DFT results

tausonite (TiSrO3), carbon interstitial, Δμ_i = 0 for all elements, relative to the elemental phases | rev-vdW-DF2 with HSE06 band edges (remark: the perfect host is probably unstable at 0 K; a lower state may be missing; not checked against measurements) | E_form (E_F at midgap): 0.69 eV | equilibrium charge state for a mid-gap Fermi level: 4 e
beta-Si3N4 (P6_3/m, #176), platinum interstitial, Δμ_i = 0 for all elements, relative to the elemental phases | rev-vdW-DF2 with HSE06 band edges (remark: a lower state may be missing; not checked against measurements) | E_form (E_F at midgap): 4.12 eV | equilibrium charge state for a mid-gap Fermi level: 0.00 e
diamond-cubic Ge, argon interstitial, Δμ_i = 0 for all elements, relative to the elemental phases | r2SCAN with HSE06 band edges (remark: an unsure finite-size correction; a lower state may be missing; not checked against measurements) | E_form (E_F at midgap): 5.18 eV | equilibrium charge state for a mid-gap Fermi level: 0.00 e
ordered Ga0.125Al0.875N (Cm, #8), titanium atom occupying an aluminum lattice site, chemically ordered alloy, 4b position with a first shell of 4 N at a mean radius of 1.89 Å, each μ fixed at its elemental-phase value | rev-vdW-DF2 with HSE06 band edges (remark: not checked against measurements) | E_form (E_F at midgap): 0.45 eV | equilibrium charge state for a mid-gap Fermi level: 1 e
rhombohedral GeTe, argon interstitial, Δμ_i = 0 for all elements, relative to the elemental phases | HSE06 (remark: a lower state may be missing; the guest may have taken a host atom's site; not checked against measurements) | E_form (E_F at midgap): 3.03 eV | equilibrium charge state for a mid-gap Fermi level: 0.00 e | formation energy at the VBM for charge state 0: 3.03 eV | formation energy at the VBM for charge state -2: 4.01 eV
2H-WSe2 (P63/mmc), Au on W's site, with the pure elements as reservoirs | HSE06 (remark: a hybrid suits this metal reservoir poorly; not checked against measurements) | E_form (E_F at midgap): 5.77 eV | equilibrium charge state for a mid-gap Fermi level: 0.00 e | formation energy at the VBM for charge state +1: 5.54 eV | formation energy at the VBM for charge state 0: 5.77 eV | formation energy at the VBM for charge state -1: 6.65 eV | formation energy at the VBM for charge state -2: 7.97 eV
GaInZnO4 (R3m, #160), platinum atom occupying a zinc lattice site, Δμ_i = 0 for all elements, relative to the elemental phases | HSE06 (remark: a hybrid suits this metal reservoir poorly; not checked against measurements) | E_form (E_F at midgap): 3.84 eV | equilibrium charge state for a mid-gap Fermi level: 1 e | formation energy at the VBM for charge state +3: 0.80 eV | formation energy at the VBM for charge state +2: 1.10 eV | formation energy at the VBM for charge state +1: 2.33 eV | formation energy at the VBM for charge state 0: 4.46 eV
zinc-blende Ge0.5Si0.5, aluminum interstitial, Δμ_i = 0 for all elements, relative to the elemental phases | r2SCAN with HSE06 band edges (remark: a lower state may be missing; not checked against measurements) | E_form (E_F at midgap): 2.99 eV | equilibrium charge state for a mid-gap Fermi level: 1 e
anosovite-type Ta3N5, iron atom occupying a tantalum lattice site, 4c Wyckoff site, 6 N neighbors at an average of 2.08 Å, chemical potentials referenced to the elemental phases (Δμ_i = 0) | rev-vdW-DF2 with HSE06 band edges (remark: not checked against measurements) | E_form (E_F at midgap): 5.58 eV | equilibrium charge state for a mid-gap Fermi level: -1 e
rhombohedral YOF, gadolinium atom occupying an yttrium lattice site, Δμ_i = 0 for all elements, relative to the elemental phases | r2SCAN with HSE06 band edges (remark: the guest's 4f shell is frozen; not checked against measurements) | E_form (E_F at midgap): 0.23 eV | equilibrium charge state for a mid-gap Fermi level: 0.00 e
wurtzite ZnO, magnesium interstitial, Δμ_i = 0 for all elements, relative to the elemental phases | rev-vdW-DF2 with HSE06 band edges (remark: a lower state may be missing; not checked against measurements) | E_form (E_F at midgap): -1.79 eV | equilibrium charge state for a mid-gap Fermi level: 2 e
InSb-I, ruthenium atom occupying an indium lattice site, Δμ_i = 0 for all elements, relative to the elemental phases | HSE06 (remark: an unsure finite-size correction; a hybrid suits this metal reservoir poorly; not checked against measurements) | E_form (E_F at midgap): 2.02 eV | equilibrium charge state for a mid-gap Fermi level: 1 e | formation energy at the VBM for charge state +1: 1.84 eV | formation energy at the VBM for charge state 0: 2.04 eV
GeAsSe (Pnna, #52), silicon atom occupying a selenium lattice site, Δμ_i = 0 for all elements, relative to the elemental phases | r2SCAN+rVV10 with HSE06 band edges (remark: not checked against measurements) | E_form (E_F at midgap): 2.39 eV | equilibrium charge state for a mid-gap Fermi level: 0.00 e
Al7BN8 (Cm, #8), arsenic atom occupying a boron lattice site, ordered alloy, chemical potentials referenced to the elemental phases | rev-vdW-DF2 with HSE06 band edges (remark: not checked against measurements) | E_form (E_F at midgap): 3.11 eV | equilibrium charge state for a mid-gap Fermi level: 0.00 e
wurtzite GaN (P63mc), Cr on Ga's site, with the pure elements as reservoirs | r2SCAN with HSE06 band edges (remark: not checked against measurements) | E_form (E_F at midgap): 0.53 eV | equilibrium charge state for a mid-gap Fermi level: 1 e
ordered GeSe0.75S0.25 (P-1, #2), carbon interstitial, alloy with ordered site occupancies, growth conditions best suited to forming the defect, μ_C − μ_C(elemental) = 0 eV | r2SCAN+rVV10 with HSE06 band edges (remark: a lower state may be missing; not checked against measurements) | E_form (E_F at midgap): 2.87 eV
ZrO2 (P4_2/nmc, #137), nickel interstitial, Δμ_i = 0 for all elements, relative to the elemental phases | r2SCAN with HSE06 band edges (remark: a lower state may be missing; not checked against measurements) | E_form (E_F at midgap): 2.07 eV | equilibrium charge state for a mid-gap Fermi level: 2 e
c-BN, nickel interstitial, Δμ_i = 0 for all elements, relative to the elemental phases | HSE06 (remark: a lower state may be missing; a hybrid suits this metal reservoir poorly; not checked against measurements) | E_form (E_F at midgap): 12.06 eV | equilibrium charge state for a mid-gap Fermi level: 0.00 e | formation energy at the VBM for charge state +2: 8.48 eV | formation energy at the VBM for charge state +1: 10.14 eV | formation energy at the VBM for charge state 0: 12.06 eV | formation energy at the VBM for charge state -2: 23.08 eV
zinc-blende GaP (F-43m, #216), carbon atom occupying a phosphorus lattice site, Δμ_i = 0 for all elements, relative to the elemental phases | r2SCAN with HSE06 band edges (remark: not checked against measurements) | E_form (E_F at midgap): 2.25 eV | equilibrium charge state for a mid-gap Fermi level: -1 e
Al3YN4 (Cm, #8), nickel atom occupying an yttrium lattice site, ordered alloy, at the chemical-potential limit that minimizes the defect formation energy, μ_Ni = 0 eV and μ_Y = -2.89 eV referenced to the elements | r2SCAN with HSE06 band edges (remark: the host itself is unstable; the chemical potentials are unsure; not checked against measurements) | E_form (E_F at midgap): 0.36 eV
rutile GeO2 (P42/mnm), interstitial As, with the pure elements as reservoirs | HSE06 (remark: a lower state may be missing; not checked against measurements) | E_form (E_F at midgap): 4.68 eV | equilibrium charge state for a mid-gap Fermi level: 3 e | formation energy at the VBM for charge state +3: -1.03 eV | formation energy at the VBM for charge state +1: 5.14 eV
α-quartz SiO2 (P3_221, #154), rhenium atom occupying a silicon lattice site, Δμ_i = 0 for all elements, relative to the elemental phases | r2SCAN with HSE06 band edges (remark: not checked against measurements) | E_form (E_F at midgap): 7.76 eV | equilibrium charge state for a mid-gap Fermi level: 0.00 e
tungstenite (WS2) (P6_3/mmc, #194), iridium atom occupying a tungsten lattice site, Δμ_i = 0 for all elements, relative to the elemental phases | r2SCAN+rVV10 with HSE06 band edges (remark: not checked against measurements) | E_form (E_F at midgap): 4.23 eV | equilibrium charge state for a mid-gap Fermi level: 0.00 e
rutile (TiO2), hafnium atom occupying a titanium lattice site, Δμ_i = 0 for all elements, relative to the elemental phases | HSE06 (remark: a hybrid suits this metal reservoir poorly; not checked against measurements) | E_form (E_F at midgap): -0.99 eV | equilibrium charge state for a mid-gap Fermi level: 0.00 e | formation energy at the VBM for charge state 0: -0.99 eV
bixbyite In2O3, silver interstitial, Δμ_i = 0 for all elements, relative to the elemental phases | r2SCAN with HSE06 band edges (remark: a lower state may be missing; not checked against measurements) | E_form (E_F at midgap): 2.20 eV | equilibrium charge state for a mid-gap Fermi level: 1 e
zinc-blende AlAs (F-43m), interstitial Ta, with the pure elements as reservoirs | HSE06 (remark: a lower state may be missing; a hybrid suits this metal reservoir poorly; not checked against measurements) | E_form (E_F at midgap): 3.46 eV | equilibrium charge state for a mid-gap Fermi level: 2 e | formation energy at the VBM for charge state +2: 1.37 eV | formation energy at the VBM for charge state +1: 2.49 eV | formation energy at the VBM for charge state 0: 4.10 eV
beta-Ga2O3, cobalt interstitial, Δμ_i = 0 for all elements, relative to the elemental phases | r2SCAN with HSE06 band edges (remark: a lower state may be missing; not checked against measurements) | E_form (E_F at midgap): 1.48 eV | equilibrium charge state for a mid-gap Fermi level: 2 e
wurtzite CdSe (P6_3mc, #186), zinc interstitial, Δμ_i = 0 for all elements, relative to the elemental phases | r2SCAN+rVV10 with HSE06 band edges (remark: a lower state may be missing; the guest may have taken a host atom's site; not checked against measurements) | E_form (E_F at midgap): 0.32 eV | equilibrium charge state for a mid-gap Fermi level: 2 e
α-SnO (P4/nmm, #129), tungsten interstitial, Δμ_i = 0 for all elements, relative to the elemental phases | r2SCAN+rVV10 with HSE06 band edges (remark: an unsure finite-size correction; a lower state may be missing; not checked against measurements) | E_form (E_F at midgap): 4.13 eV | equilibrium charge state for a mid-gap Fermi level: 1 e
zinc-blende InAs (F-43m), Pd on In's site, with the pure elements as reservoirs | rev-vdW-DF2 with HSE06 band edges (remark: a lower state may be missing; not checked against measurements) | E_form (E_F at midgap): 1.37 eV | equilibrium charge state for a mid-gap Fermi level: 0.00 e
In3AlAs4 (P-43m), Fe on Al's site, an ordered alloy, with the pure elements as reservoirs | HSE06 (remark: a hybrid suits this metal reservoir poorly; not checked against measurements) | E_form (E_F at midgap): 1.49 eV | equilibrium charge state for a mid-gap Fermi level: -1 e | formation energy at the VBM for charge state 0: 1.55 eV | formation energy at the VBM for charge state -1: 2.01 eV
AlSb (F-43m, #216), silicon atom occupying an antimony lattice site, Δμ_i = 0 for all elements, relative to the elemental phases | r2SCAN+rVV10 with HSE06 band edges (remark: not checked against measurements) | E_form (E_F at midgap): 0.84 eV | equilibrium charge state for a mid-gap Fermi level: -1 e